{"compound": "wurtzite BeO", "space_group": "P6_3mc, no. 186", "system": "B_{Be}–Li_{Be} center, charge-state-specific ground-state geometry", "method": "HSEsol", "remark": "the pair may not be bound; not checked against measurements", "lowest principal value of the elastic dipole (positive if it expands the crystal) (charge -2, Fermi level at the valence band top) [eV]": 3.6, "middle principal value of the elastic dipole (positive if it expands the crystal) (charge -2, Fermi level at the valence band top) [eV]": 16.2, "highest principal value of the elastic dipole (positive if it expands the crystal) (charge -2, Fermi level at the valence band top) [eV]": 27.1}
{"compound": "sphalerite ZnTe", "system": "N_{Te}–H_{i} center, charge-state-specific ground-state geometry", "method": "DFT (r2SCAN)", "remark": "not checked against measurements", "lowest principal value of the elastic dipole (positive if it expands the crystal) (charge 0) [eV]": -9.2, "middle principal value of the elastic dipole (positive if it expands the crystal) (charge 0) [eV]": -9.2, "highest principal value of the elastic dipole (positive if it expands the crystal) (charge 0) [eV]": -2.3}
{"compound": "2H-AlN", "system": "Ti_{Al}–Zn_{Al} center, charge-state-specific ground-state geometry", "method": "DD-r2SCAN", "remark": "not checked against measurements", "lowest principal value of the elastic dipole (positive if it expands the crystal) (charge -1, Fermi level at the valence band top) [eV]": 1.9, "middle principal value of the elastic dipole (positive if it expands the crystal) (charge -1, Fermi level at the valence band top) [eV]": 17.8, "highest principal value of the elastic dipole (positive if it expands the crystal) (charge -1, Fermi level at the valence band top) [eV]": 18.7}
{"compound": "4H-SiC", "space_group": "P6_3mc, no. 186", "system": "As_{Si}–V_{Si} center, charge-state-specific ground-state geometry", "method": "DD-r2SCAN", "remark": "not checked against measurements", "lowest principal value of the elastic dipole (positive if it expands the crystal) (charge -3, Fermi level at the valence band top) [eV]": 7.1, "middle principal value of the elastic dipole (positive if it expands the crystal) (charge -3, Fermi level at the valence band top) [eV]": 7.9, "highest principal value of the elastic dipole (positive if it expands the crystal) (charge -3, Fermi level at the valence band top) [eV]": 16.8}